Computed values

[r²SCAN] CrYS₃ in Pnma (remark: without LO-TO splitting): top optical phonon = 349 cm⁻¹
[r²SCAN] La3MgAlS7 in P63 (remark: signs depend on the cell's orientation): electrons' part of the Pockels coefficient (r13) = 0.02 pm/V, electrons' part of the Pockels coefficient (r33) = 0.18 pm/V, electrons' part of the Pockels coefficient (r51) = 0.02 pm/V, electrons' part of the Pockels coefficient (r41) = 0.00 pm/V
[HSE06+SOC] Ca₂SrBa₃Te₆ in C2/m: undoped Seebeck coefficient (best conducting, 900 K) = -296 μV/K, undoped Seebeck coefficient (second, 900 K) = -298 μV/K, undoped Seebeck coefficient (third, 900 K) = -287 μV/K
[r²SCAN] CaZnS₂O₈ in C2/m (remark: has imaginary modes): most imaginary phonon frequency = -66 cm-1, highest phonon frequency = 1268 cm-1, highest longitudinal phonon frequency at gamma = 1268 cm-1